Calculated properties

## rutile tin dioxide, Al–Al complex (Al$_{\mathrm{Sn}}$–Al$_{\mathrm{Sn}}$), charge -1, spin 1/2, about Cs symmetry, nucleus: O with 2 Al at 2.11 to 2.16 Å and 1 Sn at 2.21 Å, with the most spin
DFT-HSE06 results
principal ¹⁷O hyperfine value (smallest in size): 77.3 MHz
principal ¹⁷O hyperfine value (middle in size): 80.7 MHz
principal ¹⁷O hyperfine value (largest in size): -318 MHz
core-polarization part of the isotropic ¹⁷O hyperfine coupling: 114 MHz

## otherwise clean silicon (001)-(2×1) surface, reaction Ge2H5* → GeH2* + GeH3* (decomposition of an adsorbed fragment; the group's GeH3 moves to a surface Si atom that is bonded to its site, and its Ge atom bonds to a surface Si atom that is bonded to its site) at neighbouring atoms of two dimers in one row (Si-Ge2H5 and Si-H), surface cell area 2.36 nm²
transition-state theory on rev-vdW-DF2//r²SCAN+rVV10 results
remark: r2SCAN+rVV10 missed its lab check on barriers; a state with two lone dangling bonds may have a lower, spin-polarized form; other bonds change too; the reference surface relaxed to a lower form
log10 of the rate constant of crossing the barrier in s⁻¹ (400 °C): 8.9
log10 of the rate constant of crossing the barrier in s⁻¹ (600 °C): 9.8
log10 of the rate constant of crossing the barrier in s⁻¹ (800 °C): 10.4
log10 of the rate constant of crossing the barrier in s⁻¹ (1000 °C): 10.8

## 3C-SiC (space group F-43m), interstitial Mn, charge +2, 5 unpaired electrons, no free-carrier scattering, 1e20 defects/cm³
r²SCAN + T-matrix and Boltzmann transport results
remark: this method missed its lab check on dopants that give free carriers; the defect's scattering is probably a little low; leaves out scattering by the defect's spin or reorientation; may not be converged in the phonon mesh
lattice thermal conductivity at 300 K (free paths limited by boundaries to 20 nm): 27.3 W/(m K)
lattice thermal conductivity at 300 K (free paths limited by boundaries to 100 nm): 56.1 W/(m K)
lattice thermal conductivity at 300 K (free paths limited by boundaries to 1000 nm): 97.8 W/(m K)

## gaseous SeMeCl, name: chloro(methyl)selenium
G0W0@ωB97X-D3(BJ)//ωB97X-D3(BJ) results
remark: not checked against measurements
binding energy of occupied level 7 (counted from the highest, with levels of like energy grouped): 20.6 eV
binding energy of occupied level 8 (counted from the highest, with levels of like energy grouped): 23.9 eV
binding energy of occupied level 9 (counted from the highest, with levels of like energy grouped): 26.0 eV